{"compound": "monoclinic BeZn2Cl6", "space_group": "C2/c, monoclinic", "method": "r2SCAN+rVV10 shifted to the HSE06 gap", "refractive index at 589 nm (at 53° from c)": 1.72, "refractive index at 589 nm (along b)": 1.74, "refractive index at 589 nm (at 28° from a)": 1.75}
{"compound": "Ca7V3N9", "space_group": "P21/m", "method": "r2SCAN shifted to the HSE06 gap", "refractive index at 589 nm (at 45° from c)": 2.21, "refractive index at 589 nm (along b)": 2.73, "refractive index at 589 nm (at 43° from a)": 2.72}
{"compound": "HfTiNi2Sn2", "space_group": "Pm", "method": "r2SCAN shifted to the HSE06 gap", "refractive index at 589 nm (at 46° from c)": 4.45, "refractive index at 589 nm (at 27° from a)": 4.53, "refractive index at 589 nm (along b)": 4.54}
{"compound": "monoclinic FeK2Cl4", "space_group": "P21, monoclinic", "method": "r2SCAN+U+rVV10 shifted to the HSE06 gap", "refractive index at 589 nm (along b)": 1.64, "refractive index at 589 nm (along c)": 1.66, "refractive index at 589 nm (perpendicular to the bc plane)": 1.66}
{"compound": "tetragonal ordered Cs0.5Rb0.5CaP", "space_group": "P4mm, tetragonal", "method": "r2SCAN+rVV10 shifted to the HSE06 gap", "refractive index at 589 nm (across c)": 2.56, "refractive index at 589 nm (along c)": 2.58}
{"compound": "triclinic C21H15ClO2S", "space_group": "P-1, triclinic", "method": "r2SCAN+rVV10 shifted to the HSE06 gap", "refractive index at 589 nm (at 34° from a)": 1.73, "refractive index at 589 nm (along b)": 1.91, "refractive index at 589 nm (at 29° from c)": 2.28}
{"compound": "rhombohedral In2Mg2S5", "space_group": "R3m, rhombohedral", "method": "r2SCAN+rVV10 shifted to the HSE06 gap", "refractive index at 589 nm (across c)": 2.57, "refractive index at 589 nm (along c)": 2.69}
{"compound": "Tl2HgAuCl6", "space_group": "C2/m", "method": "r2SCAN+rVV10 shifted to the HSE06 gap", "refractive index at 589 nm (along b)": 1.55, "refractive index at 589 nm (at 57° from c)": 2.07, "refractive index at 589 nm (at 28° from a)": 2.20}
{"compound": "monoclinic ULa2Ca3P6", "space_group": "C2/m, monoclinic", "method": "r2SCAN+rVV10 shifted to the HSE06 gap", "refractive index at 589 nm (nearly perpendicular to the ab plane)": 3.28, "refractive index at 589 nm (along b)": 3.94, "refractive index at 589 nm (at 7° from a)": 4.19}
{"compound": "monoclinic HgTl2Br2Cl2", "space_group": "C2/m, monoclinic", "method": "r2SCAN+rVV10 shifted to the HSE06 gap", "refractive index at 589 nm (nearly perpendicular to the ab plane)": 2.23, "refractive index at 589 nm (at 5° from a)": 2.34, "refractive index at 589 nm (along b)": 2.37}
{"compound": "triclinic C10H8MnN14", "space_group": "P-1, triclinic", "method": "r2SCAN+rVV10 shifted to the HSE06 gap", "refractive index at 589 nm (at 28° from b)": 1.64, "refractive index at 589 nm (at 22° from c)": 1.96, "refractive index at 589 nm (at 16° from a)": 2.18}
{"compound": "rhombohedral NiTl2Li2F6", "space_group": "R-3m, rhombohedral", "method": "r2SCAN+U shifted to the HSE06 gap", "refractive index at 589 nm (across c)": 1.75, "refractive index at 589 nm (along c)": 1.78}
{"compound": "monoclinic PuCoF5", "space_group": "C2/c, monoclinic", "method": "r2SCAN+U shifted to the HSE06 gap", "refractive index at 589 nm (at 7° from b)": 1.50, "refractive index at 589 nm (at 7° from c)": 1.51, "refractive index at 589 nm (perpendicular to the bc plane)": 1.54}
{"compound": "rhombohedral MgCePN", "space_group": "R-3m, rhombohedral", "method": "r2SCAN shifted to the HSE06 gap", "refractive index at 589 nm (across c)": 4.42, "refractive index at 589 nm (along c)": 4.65}
{"compound": "Zn3MnF8", "space_group": "Cm", "method": "r2SCAN+U shifted to the HSE06 gap", "refractive index at 589 nm (along b)": 1.46, "refractive index at 589 nm (at 24° from a)": 1.46, "refractive index at 589 nm (at 39° from c)": 1.47}
{"compound": "hexagonal AlAuS2", "space_group": "P63/mmc, hexagonal", "method": "r2SCAN shifted to the HSE06 gap", "refractive index at 589 nm (across c)": 2.71, "refractive index at 589 nm (along c)": 2.98}
{"compound": "tetragonal IrTi3Sr4O12", "space_group": "P4/m, tetragonal", "method": "r2SCAN shifted to the HSE06 gap", "refractive index at 589 nm (across c)": 3.92, "refractive index at 589 nm (along c)": 2.46}
{"compound": "monoclinic BaSiAs2O8", "space_group": "C2/m, monoclinic", "method": "r2SCAN shifted to the HSE06 gap", "refractive index at 589 nm (at 7° from a)": 1.72, "refractive index at 589 nm (along b)": 1.73, "refractive index at 589 nm (nearly perpendicular to the ab plane)": 1.77}
{"compound": "tetragonal TiCoMg30O32", "space_group": "P4/mmm, tetragonal", "method": "r2SCAN+U shifted to the HSE06 gap", "refractive index at 589 nm (across c)": 1.76, "refractive index at 589 nm (along c)": 1.85}
{"compound": "FeN", "space_group": "Pmmn", "method": "r2SCAN shifted to the HSE06 gap", "refractive index at 589 nm (along a)": 5.57, "refractive index at 589 nm (along b)": 5.44, "refractive index at 589 nm (along c)": 4.39}
{"compound": "trigonal TiPbTeO6", "space_group": "P-31c, trigonal", "method": "r2SCAN shifted to the HSE06 gap", "refractive index at 589 nm (across c)": 2.20, "refractive index at 589 nm (along c)": 2.15}
{"compound": "rhombohedral VCrGa2O6", "space_group": "R3, rhombohedral", "method": "r2SCAN+U shifted to the HSE06 gap", "refractive index at 589 nm (across c)": 2.14, "refractive index at 589 nm (along c)": 2.12}
{"compound": "LiLa2VO6", "space_group": "P-1", "method": "r2SCAN shifted to the HSE06 gap", "refractive index at 589 nm (at 43° from b)": 1.99, "refractive index at 589 nm (at 46° from a)": 2.06, "refractive index at 589 nm (nearly perpendicular to the ab plane)": 2.07}
{"compound": "TlBS3", "space_group": "Cc", "method": "r2SCAN shifted to the HSE06 gap", "refractive index at 589 nm (at 3° from a)": 2.48, "refractive index at 589 nm (along b)": 2.54, "refractive index at 589 nm (nearly perpendicular to the ab plane)": 2.70}
{"compound": "orthorhombic C9H19AlN2", "space_group": "Pmmn, orthorhombic", "method": "r2SCAN+rVV10 shifted to the HSE06 gap", "refractive index at 589 nm (along a)": 1.58, "refractive index at 589 nm (along b)": 1.90, "refractive index at 589 nm (along c)": 1.71}
{"compound": "tetragonal CrCdRb2Cl6", "space_group": "I4/mmm, tetragonal", "method": "r2SCAN+U+rVV10 shifted to the HSE06 gap", "refractive index at 589 nm (across c)": 1.85, "refractive index at 589 nm (along c)": 2.16}
{"compound": "tetragonal NpRb2Br2Cl4", "space_group": "I4/mmm, tetragonal", "method": "r2SCAN+rVV10 shifted to the HSE06 gap", "refractive index at 589 nm (across c)": 1.76, "refractive index at 589 nm (along c)": 1.79}
{"compound": "rhombohedral ZrNd3Na3Se8", "space_group": "R-3m, rhombohedral", "method": "r2SCAN+rVV10 shifted to the HSE06 gap", "refractive index at 589 nm (across c)": 2.87, "refractive index at 589 nm (along c)": 2.53}
{"compound": "monoclinic C5H9NO2PbS", "space_group": "P21, monoclinic", "method": "r2SCAN+rVV10 shifted to the HSE06 gap", "refractive index at 589 nm (nearly perpendicular to the bc plane)": 1.91, "refractive index at 589 nm (at 4° from c)": 2.02, "refractive index at 589 nm (along b)": 2.04}
{"compound": "monoclinic V2O11S2", "space_group": "P21/c, monoclinic", "method": "r2SCAN shifted to the HSE06 gap", "refractive index at 589 nm (along a)": 1.90, "refractive index at 589 nm (along b)": 1.96, "refractive index at 589 nm (perpendicular to the ab plane)": 1.98}
{"compound": "tetragonal Li2OHCl", "space_group": "P4mm, tetragonal", "method": "r2SCAN+rVV10 shifted to the HSE06 gap", "refractive index at 589 nm (across c)": 1.63, "refractive index at 589 nm (along c)": 1.66}
{"compound": "tetragonal AuF", "space_group": "I41/amd, tetragonal", "method": "r2SCAN shifted to the HSE06 gap", "refractive index at 589 nm (across c)": 2.53, "refractive index at 589 nm (along c)": 2.44}